Computed values

RbNi2P4 (I4/mmm)
functional: GGA-PBEsol
K0: 101 GPa

PdSn2 (Pm-3m)
functional: r²SCAN
K0: 77 GPa

SiS₂ (P4₂/nmc)
functional: r2SCAN+rVV10
K0: 37 GPa

ordered W₀.₅Mo₀.₅O₃ (P3)
functional: r2SCAN+U
K0: 114 GPa

Sc₅Ta₂N₈ (Immm)
functional: r²SCAN
K0: 214 GPa

ScTa₅O₁₄ (C2)
functional: r²SCAN
K0: 165 GPa

YZrRh2 (Amm2)
functional: r²SCAN
K0: 128 GPa

MgMo₂O₅ (Cmcm)
functional: r2SCAN+U
K0: 167 GPa

PdPt3Sn4S4 (P1)
functional: r2SCAN+rVV10
K0: 126 GPa

Ru₃IrTe₈ (Pnma)
functional: r²SCAN
K0: 108 GPa

Zr₆Cu₃Bi₂Sb₇ (P4̄m2)
functional: r²SCAN
K0: 95 GPa

MnNi2Ag3 (Fd-3m)
functional: r²SCAN
K0: 123 GPa

Sr4SiTeSe (Cc)
functional: r2SCAN+rVV10
K0: 33 GPa

RbSnCl₃ (Pnma)
functional: GGA-PBEsol
K0: 23 GPa

Han purple (BaCuSi₂O₆) (I4/mmm)
functional: r2SCAN+U
K0: 86 GPa

KNdS₂ (R3̄m)
functional: r2SCAN+rVV10
K0: 45 GPa

Nb₂MoCN₂ (P6̄m2)
functional: r²SCAN
K0: 339 GPa

NiPd₂Te₂ (P321)
functional: r²SCAN
K0: 91 GPa

Rb2AgFeF6 (Fm-3m)
functional: r2SCAN+U
K0: 55 GPa

α-AgSbS₂ (C2/c)
functional: r2SCAN+rVV10
K0: 32 GPa

Cs₅Na₂₄ (I4̄3m)
functional: r²SCAN
K0: 5 GPa

Mg2In3 (Cmmm)
functional: r2SCAN+rVV10
K0: 48 GPa

TmCo₂Si₂ (I4/mmm)
functional: r²SCAN
K0: 166 GPa

KTaN₂ (R3̄m)
functional: r2SCAN+rVV10
K0: 146 GPa

LuNi (Pnma)
functional: r²SCAN
K0: 96 GPa

CrRhO₃ (R3̄)
functional: r2SCAN+U
K0: 240 GPa

NaZn₃GaSe₅ (P2₁2₁2₁)
functional: r2SCAN+rVV10
K0: 50 GPa

ordered Ta₀.₅Nb₀.₅S₃ (P1̄)
functional: r2SCAN+rVV10
K0: 48 GPa

Cs₂LaSb₄O₁₂Cl (R3̄)
functional: r2SCAN+rVV10
K0: 44 GPa

Ni₆Ta₂Mo₂O₁₇ (R32)
functional: r2SCAN+U+rVV10
K0: 88 GPa

GaAlO₃ (Pna2₁)
functional: r²SCAN
K0: 206 GPa

Sc₄Os₇Ge₆ (Im3̄m)
functional: r²SCAN
K0: 200 GPa